{"formula": "clean Cu(111) surface", "case": "reaction [C6H6N]* + RuCpEt(CO)2 → Et* + [C6H6N]Ru(C5H5)(CO)2 (RuCpEt(CO)2 = dicarbonyl(cyclopentadienyl)(ethyl)ruthenium) at a full inhibitor layer of aniline (bound by aniline → C6H6N* + ½ H2; 5.4 per nm²), less one molecule per cell,, 1.48 nm² cell", "xc": "rev-vdW-DF2//r2SCAN+rVV10", "remark": "not checked against measurements; a lower path may exist; a surface atom is drawn up, over an unknown barrier; from a constrained structure, not a true saddle", "ETS − E(separated reactants) [eV]": 3.54, "activation energy Ea referenced to the adsorbed state [eV]": 4.06}
{"formula": "clean W(110) surface", "case": "reaction C2F3O* + H2O → C2HF3O + OH* at a full inhibitor layer of CF3COOH (bound by CF3COOH → C2OF3* + O* + ½ H2; 3.4 per nm²), 1.48 nm² cell", "xc": "r2SCAN+rVV10", "lower bound on ν_imag of the transition state [cm^-1]": 1130, "ZPE correction to the transition-state energy, relative to the separated reactants [eV]": -0.01}
{"formula": "TiN(111) capped with a complete NH layer in place of the next N layer", "case": "reaction N-H* + Hf(OtBu)4 → N-Hf(OtBu)3* + tBuOH (Hf(OtBu)4 = tetrakis(tert-butoxo)hafnium), 1.47 nm² cell", "xc": "r2SCAN+rVV10", "remark": "the saddle covers only part of the step", "net Bader charge of the reacting H atom at the TS [e]": 0.41, "net Bader charge of the reacting Hf atom at the TS [e]": 2.66, "net Bader charge of the reacting O atom at the TS [e]": -1.24}
{"formula": "(101) surface of α-cristobalite SiO2 at a coverage of 4.9 NH2 nm⁻²", "case": "reaction Ru(tmm)(CO)3 → Ru(tmm)(CO)2* + CO (Ru(tmm)(CO)3 = tricarbonyl(trimethylenemethane)ruthenium), 1.63 nm² cell", "xc": "r2SCAN+rVV10", "remark": "this method missed its lab check on barriers; a lower path may exist; the slab has a lower form; the surface is metastable, as it has a lower form", "activation energy Ea referenced to the adsorbed state [eV]": 1.60, "ETS − E(separated reactants) [eV]": 1.03}
{"formula": "clean, unfunctionalized surface of amorphous HfO2", "case": "tetrakis(dimethylamido)hafnium adsorbed on a full inhibitor layer of aniline (bound by aniline → C6H6N* + H*; 1.7 per nm²), less one molecule per cell,, 1.19 nm² cell", "xc": "transition-state theory on rev-vdW-DF2//r2SCAN+rVV10", "remark": "not checked against measurements; one patch of a glass that a learned potential made; the reference layer relaxed to a lower form; with estimated vibrations", "Arrhenius activation energy of molecular desorption at 250 °C [eV]": 2.46, "log10 of the molecular desorption rate constant in s⁻¹ at 150 °C": -6.3, "log10 of the molecular desorption rate constant in s⁻¹ at 250 °C": -0.7, "log10 of the molecular desorption rate constant in s⁻¹ at 350 °C": 3.1}
{"formula": "clean Ru(0001) surface", "case": "H2 adsorbed on a full inhibitor layer of 1,3-dimethylimidazol-2-ylidene (bound by IMe → C5H7N2* + ½ H2; 3.8 per nm²), 1.57 nm² cell", "xc": "transition-state theory on r2SCAN+rVV10", "remark": "this method missed its lab check on layers' densities and losses", "base-10 logarithm of the Arrhenius A factor for non-dissociative desorption in s⁻¹ at 250 °C": 12.3, "log10 of the molecular desorption rate constant in s⁻¹ at 150 °C": 12.7, "log10 of the molecular desorption rate constant in s⁻¹ at 250 °C": 12.6, "log10 of the molecular desorption rate constant in s⁻¹ at 350 °C": 12.6, "log10 of the molecular desorption rate constant in s⁻¹ at 450 °C": 12.5}
{"formula": "clean Mo(110) surface", "case": "reaction [C6H13S]* + MoCl5 → Cl* + [C6H13S]MoCl4* at a full inhibitor layer of hexanethiol (bound by HexSH → C6H13S* + ½ H2; 5.9 per nm²), 1.54 nm² cell", "xc": "optB88-vdW//r2SCAN+rVV10", "remark": "not checked against measurements", "reaction energy before product desorption, relative to the separated reactants [eV]": -0.67, "ΔE_rxn (separated reactants → separated products) [eV]": 0.95}
{"formula": "amorphous Si3N4, surface groups: 4.3 NH2/nm² + 4.3 NH/nm²", "case": "(cyclopentadienyl)tris(dimethylamido)hafnium adsorbed on a full inhibitor layer of octylphosphonic acid (bound by OctPO3H2 + NH2* → PC8H18O3* + NH3; 4.3 per nm²), less one molecule per cell,, 1.16 nm² cell", "xc": "transition-state theory on HSE06-D3(BJ)//r2SCAN+rVV10", "remark": "not checked against measurements; one patch of a glass that a learned potential made; the reference layer relaxed to a lower form; the slab has a lower form; with estimated vibrations", "log10 of the molecular desorption rate constant in s⁻¹ at 150 °C": 12.2}
{"formula": "OH-terminated amorphous Al2O3 (7.2 OH nm⁻²)", "case": "reaction O-[C8H11O2Si]* + MoCl5 → O-MoCl4* + [C8H11O2Si]Cl at a full inhibitor layer of trimethoxy(phenyl)silane (bound by SiPh(OMe)3 + H* → SiC8H11O2* + CH4O; 1.8 per nm²), 1.11 nm² cell, gas at 10 Pa", "xc": "transition-state theory on r2SCAN+rVV10", "remark": "not checked against measurements; an unconfirmed saddle; one patch of a glass that a learned potential made; the slab has a lower form; with estimated vibrations", "Arrhenius activation energy at 400 °C, relative to the adsorbed state [eV]": 1.09, "base-10 logarithm of the Arrhenius A factor for reaction from the adsorbed precursor state in s⁻¹ at 400 °C": 13.5, "decadic logarithm of the rate coefficient in s⁻¹ for reaction out of the adsorbed state at 400 °C": 5.3, "log10 of the reaction probability per surface collision at 400 °C": -5.3}